{"compound": "GeSi3C3Sn", "space_group": "Cm", "system": "+1% biaxial strain parallel to (010), zero out-of-plane strain", "method": "DFT (r2SCAN)", "avg. NN distance rNN [angstrom]": 2.010, "smallest first-neighbour distance of germanium [angstrom]": 2.267, "d_max from Ge to its first coordination shell [angstrom]": 2.450}
{"compound": "Rb2CdF2I2", "space_group": "I4/mmm", "system": "-1.5% biaxial strain in the (001) plane, other dimensions held", "method": "DFT (r2SCAN)", "avg. NN distance rNN [angstrom]": 2.691, "smallest first-neighbour distance of rubidium [angstrom]": 2.987, "d_max from Rb to its first coordination shell [angstrom]": 2.987}
{"compound": "1T-HfSe2", "system": "strained +3.6% in shear between [1-100] and [11-20]", "method": "r²SCAN+D3(BJ)", "avg. NN distance rNN [angstrom]": 2.647, "smallest first-neighbour distance of hafnium [angstrom]": 2.647, "d_max from Hf to its first coordination shell [angstrom]": 2.678}
{"compound": "Ir2PtNiAl2", "space_group": "P4mm", "system": "on the lattice of Co2PtNiAl2", "method": "DFT (r2SCAN)", "avg. NN distance rNN [angstrom]": 2.433, "d_avg (Ir site to first-shell neighbours) [angstrom]": 2.618}
{"compound": "Si2SeS2", "space_group": "Cc", "system": "using the Ge2SeS2 cell parameters", "method": "DFT (PBEsol)", "avg. NN distance rNN [angstrom]": 2.193, "d_avg (Si site to first-shell neighbours) [angstrom]": 2.284}
{"compound": "RuAl", "space_group": "P4mm", "system": "using the AgAl cell parameters", "method": "DFT (r2SCAN)", "remark": "doubtful: a control may not isolate what it is meant to, or may not be quite as described", "avg. NN distance rNN [angstrom]": 2.522, "avg. NN distance at the Ru site (12 neighbors) [angstrom]": 2.668}
{"compound": "CsMgZn3As3", "space_group": "Pmm2", "system": "using the CsCdZn3As3 cell parameters", "method": "DFT (r2SCAN)", "avg. NN distance rNN [angstrom]": 2.701, "avg. NN distance at the Mg site (9 neighbors) [angstrom]": 2.873}
{"compound": "TiAgF6", "space_group": "P-1", "system": "+1.5% biaxial strain parallel to (001), zero out-of-plane strain", "method": "DFT (r2SCAN)", "avg. NN distance rNN [angstrom]": 1.900, "smallest first-neighbour distance of titanium [angstrom]": 1.829, "d_max from Ti to its first coordination shell [angstrom]": 1.902}
{"compound": "YZrSnC", "space_group": "P-6m2", "system": "using the ScZrSnC cell parameters", "method": "DFT (r2SCAN)", "avg. NN distance rNN [angstrom]": 2.505, "avg. NN distance at the Y site (3 neighbors) [angstrom]": 2.418}
{"compound": "PbCd5Se6", "space_group": "C2/m", "system": "using the PbSn5Se6 cell parameters", "method": "DFT (r2SCAN)", "avg. NN distance rNN [angstrom]": 2.812, "avg. NN distance at the Cd site (6 neighbors) [angstrom]": 3.005}
{"compound": "w-InN", "system": "strained +3% in shear between [1-100] and [0001]", "method": "DFT (PBEsol)", "avg. NN distance rNN [angstrom]": 2.155, "smallest first-neighbour distance of nitrogen [angstrom]": 2.154, "d_max from N to its first coordination shell [angstrom]": 2.166}
{"compound": "BaPdGe3", "space_group": "I4mm", "system": "under uniaxial strain of -3% in the [110] direction, other dimensions fixed", "method": "DFT (r2SCAN)", "avg. NN distance rNN [angstrom]": 2.697, "smallest first-neighbour distance of germanium [angstrom]": 2.523, "d_max from Ge to its first coordination shell [angstrom]": 2.698}
{"compound": "BaPdSiGe2", "space_group": "I4mm", "system": "+3% biaxial strain in the (100) plane, other dimensions held", "method": "DFT (r2SCAN)", "avg. NN distance rNN [angstrom]": 2.763, "smallest first-neighbour distance of germanium [angstrom]": 2.570, "d_max from Ge to its first coordination shell [angstrom]": 2.747}
{"compound": "MnAu5", "space_group": "P-62m", "system": "strained +6.75% in shear between [0001] and [1-100]", "method": "DFT (r2SCAN)", "avg. NN distance rNN [angstrom]": 2.827, "smallest first-neighbour distance of manganese [angstrom]": 2.808, "d_max from Mn to its first coordination shell [angstrom]": 3.002}
{"compound": "Mg2AlSi", "space_group": "Amm2", "system": "using the Mg2GaSi cell parameters", "method": "DFT (r2SCAN)", "avg. NN distance rNN [angstrom]": 2.583, "avg. NN distance at the Al site (9 neighbors) [angstrom]": 2.781}
{"compound": "GaNbO4", "space_group": "I-4m2", "system": "using the AlNbO4 cell parameters", "method": "hybrid DFT (HSE06)", "avg. NN distance rNN [angstrom]": 1.934, "avg. NN distance at the Ga site (6 neighbors) [angstrom]": 1.959}
{"compound": "ordered In0.75Al0.25P0.5Sb0.5", "space_group": "P3m1", "system": "using the Ga3AlP2Sb2 cell parameters", "method": "DFT (PBEsol)", "avg. NN distance rNN [angstrom]": 2.431, "avg. NN distance at the In site (4 neighbors) [angstrom]": 2.531}
{"compound": "ordered Sr2AuAs0.5P0.5", "space_group": "P2/m", "system": "using the Ba4Au2AsP cell parameters", "method": "hybrid DFT (HSE06)", "avg. NN distance rNN [angstrom]": 3.256, "avg. NN distance at the Sr site (6 neighbors) [angstrom]": 3.387}
{"compound": "CsICl2", "space_group": "P63/mmc", "system": "using the RbICl2 cell parameters", "method": "DFT (r2SCAN)", "avg. NN distance rNN [angstrom]": 2.744, "avg. NN distance at the Cs site (6 neighbors) [angstrom]": 3.332}
{"compound": "SrPt3In2", "space_group": "P6/mmm", "system": "using the SrPt3Al2 cell parameters", "method": "DFT (r2SCAN)", "avg. NN distance rNN [angstrom]": 2.675, "avg. NN distance at the In site (6 neighbors) [angstrom]": 2.555}
{"compound": "Ta2InC", "space_group": "R3m", "system": "on the lattice of Hf2InC", "method": "DFT (r2SCAN)", "avg. NN distance rNN [angstrom]": 2.471, "avg. NN distance at the Ta site (3 neighbors) [angstrom]": 2.240}
{"compound": "BaMgSnSe4", "space_group": "P4/nbm", "system": "on the lattice of BaMgTiSe4", "method": "DFT (r2SCAN)", "avg. NN distance rNN [angstrom]": 2.677, "avg. NN distance at the Sn site (4 neighbors) [angstrom]": 2.541}
{"compound": "Sc2TiSiC", "space_group": "P4/mmm", "system": "on the lattice of Sc2TiGaC", "method": "DFT (r2SCAN)", "avg. NN distance rNN [angstrom]": 2.339, "avg. NN distance at the Si site (12 neighbors) [angstrom]": 3.081}
{"compound": "Ba2ZrGeO6", "space_group": "P4/mmm", "system": "on the lattice of Ba2ZrSnO6", "method": "hybrid DFT (HSE06)", "avg. NN distance rNN [angstrom]": 2.177, "avg. NN distance at the Ge site (6 neighbors) [angstrom]": 2.022}